Calculated properties

Task: estimate the PET-OMAD-S (machine-learned potential) result for monoclinic YIn2AlN4 [P2/m] (remark: without LO-TO splitting).
Answer: highest zone-center phonon 627 cm⁻¹

Task: estimate the Stillinger-Weber (force field) result for orthorhombic CdHgZnSe3 [Imm2] (remark: without LO-TO splitting).
Answer: highest zone-center phonon 307 cm⁻¹